- homogeneous gas reaction in which SiHCl$_{3}$ and BH$_{3}$ swap ligands to yield SiH$_{2}$Cl$_{2}$ and BH$_{2}$Cl: ωB97M-V//ωB97X-D3(BJ) (remark: not checked against measurements) ΔH$_{r}$(T = 298 K) -4.0 kJ mol⁻¹, molar Gibbs energy change on reaction at 100 °C and a pressure of 1 bar -11.1 kJ mol⁻¹, molar Gibbs energy change on reaction at 200 °C and a pressure of 1 bar -12.8 kJ mol⁻¹, molar Gibbs energy change on reaction at 300 °C and a pressure of 1 bar -14.4 kJ mol⁻¹, molar Gibbs energy change on reaction at 400 °C and a pressure of 1 bar -16.0 kJ mol⁻¹
- gas-phase reaction Al(CH3CH(CH2)CH3)I2 → AlHI2 + CH3C(CH2)CH3: optB88-vdW//PBE0-D3(BJ) (remark: the same calculation in ωB97M-V missed its lab check) ΔH$_{r}$(T = 298 K) 103.2 kJ mol⁻¹
- gas-phase reaction ZnH(CF3) → Zn + CHF3: ωB97M-V//PBE0-D3(BJ) (remark: not checked against measurements) 298 K reaction enthalpy -40.1 kJ mol⁻¹, Gibbs free energy change of the reaction at 298 K and 1 bar -72 kJ mol⁻¹, Gibbs free energy change of the reaction at 500 K and 1 bar -93 kJ mol⁻¹, Gibbs free energy change of the reaction at 700 K and 1 bar -113 kJ mol⁻¹
- gas-phase reaction cyclo[C(CH(CH3)2)CH2CH2CH(CH3)CH2CH] → cyclo[C(CH(CH3)2)CH2CH2CH(CH3)CHCH] + H: r2SCAN+rVV10//PBE0-D3(BJ) (remark: not checked against measurements) ΔH$_{r}$(T = 298 K) 321.2 kJ mol⁻¹
- gas-phase reaction TaCl4(NiPr2) → TaHCl4 + iPrN=CMe2: PBE0-D3(BJ) (remark: not checked against measurements) 298 K reaction enthalpy 190.2 kJ mol⁻¹, ΔS$_{rxn}$ at 298 K and 1 bar 197 J/(mol K)
- gas-phase reaction CH3NH2 → CH3 + NH2: PBE0-D3(BJ) ΔH$_{r}$(T = 298 K) 347.7 kJ mol⁻¹, ΔS$_{rxn}$ (298 K, 1 bar) 149 J/(mol K)
- gas-phase reaction Rh(OAc)3 + NH3 → Rh(NH2)(OAc)2 + AcOH: PBE0-D3(BJ) (remark: not checked against measurements) 298 K reaction enthalpy 95.9 kJ mol⁻¹, ΔS$_{rxn}$ at 298 K and 1 bar 39 J/(mol K)
- gas-phase reaction TaI5 + H2 → TaHI4 + HI: r2SCAN-D4//PBE0-D3(BJ) (remark: not checked against measurements) 298 K reaction enthalpy 92.0 kJ mol⁻¹
- gas-phase reaction SiH3OCH(CH2N(CH3)2)(CH3) → SiH3OCH(CH2NCH3)(CH3) + CH3: optB88-vdW//PBE0-D3(BJ) (remark: not checked against measurements) ΔH$_{r}$(T = 298 K) 314.1 kJ mol⁻¹
- gas-phase protolysis Ru(C2H5)Cp(CO)2 + N2H4 → Ru(NH2NH)(C2H5)(CO)2 + CpH: PBE0-D3(BJ)//ωB97X-D3(BJ) (remark: the same calculation in ωB97M-V missed its lab check on transition metals' reaction enthalpies) ΔH$_{r}$(T = 298 K) 132.0 kJ mol⁻¹
- gas-phase reaction RhF6 → RhF5 + F: PBE0-D3(BJ) (remark: not checked against measurements) ΔH$_{r}$(T = 298 K) 192.4 kJ mol⁻¹, ΔS$_{rxn}$ (298 K, 1 bar) 166 J/(mol K)
- gas-phase reaction Al(CH3)Br2 → AlBr2 + CH3: ωB97M-V//PBE0-D3(BJ) (remark: not checked against measurements) ΔH$_{r}$(T = 298 K) 350.7 kJ mol⁻¹
- gas-phase reaction SiH2(NMe2)2 → Si(NMe2)2 + H2: PBE0-D3(BJ) 298 K reaction enthalpy 141.2 kJ mol⁻¹, ΔS$_{rxn}$ at 298 K and 1 bar 112 J/(mol K)
- gas-phase reaction C2H6 → 2 CH3: r2SCAN-D4//PBE0-D3(BJ) ΔH$_{r}$(T = 298 K) 343.5 kJ mol⁻¹
- reaction of TiCl$_{4}$ with SiH$_{2}$Cl$_{2}$ to form Ti(SiHCl$_{2}$)Cl$_{3}$ and HCl in the gas phase: CCSD(T)//ωB97X-D3(BJ) (remark: not checked against measurements) ΔH$_{r}$(T = 298 K) 157.5 kJ mol⁻¹
- the gas-phase reaction Cd(OMe)2 → CdH(OMe) + HCHO: ωB97M(2)//PBE0-D3(BJ) (remark: not checked against measurements) 298 K reaction enthalpy 64.8 kJ mol⁻¹